At the HSE06 level, BaGeP2S8 [C2/m, No. 12] (remark: doubtful) shows a calculated direct band gap of 0.564 eV.

At the PBEsol level, ReLiO4 [I-4, No. 82] shows an E_form of -1.82 eV atom⁻¹. Measurements on ReLiO4 (phase not stated) find a formation enthalpy of -1060.4 kJ/mol, or -1.8317 eV/atom (298.15 K).

According to HSE06+D3, ScRhBr6 [C2, No. 5] (remark: without LO-TO splitting) has an ω_max(Γ) of 279 cm-1.

At the r²SCAN level, Li6AsBi [P-6m2, No. 187] shows a hole effective mass mh* harmonically averaged over directions of 0.335 m_0.

According to r²SCAN, Sn2Cu2NiCo3 [Fmmm, No. 69] (remark: doubtful: it relaxed to a cell whose proportions differ from the given one's by over 8%) has an average volume per atom of 13.3 A^3/atom.

At the PBEsol level, ZnLaSi [P4/nmm, No. 129] shows a DOS near EF (about ±0.2 eV) of 0.926 states/eV per atom, a modulus of rigidity (Hill average) of 22.75 GPa, a polycrystalline Young's modulus (Hill) of 60.14 GPa, an elastic constant C11 of 77.69 GPa, an elastic constant C12 of 36.55 GPa and an elastic constant C13 of 47.79 GPa.

According to HSEsol, CoHf2N [Cmcm, No. 63] (-1.6% uniaxial strain along [010]) has an average volume per atom of 13.3 A^3/atom.

At the PBEsol+SOC level, C15 Ir2Nd shows a DOS near EF (about ±0.2 eV) of 2.239 states/eV per atom, a highest spin moment of any atom of 2.915 Bohr magnetons and a max. abs. orbital moment on a single atom of 2.036 Bohr magnetons.